Ni5Cu (space group #65); r²SCAN; average Bader volume of Ni: 10.7 Å^3; average Bader volume of Cu: 10.5 Å^3